When AlGaB2N4 (P1) (P1 order with 54% unlike pairs) is calculated with PET-MAD-S 1.6 (machine-learned potential), the volume is 8 Å3/atom.

We ran DFT-PBEsol on IrPd (R-3m) and found that its volume is 14 Å3/atom.

When ZnGa4 (Ccce) is calculated with DFT-PBEsol, the volume is 18 Å3/atom.

We ran DFT-PBEsol on AlTi3N (Pm-3m) (+0.75% biaxial strain in the (001) plane) and found that its volume is 14 Å3/atom.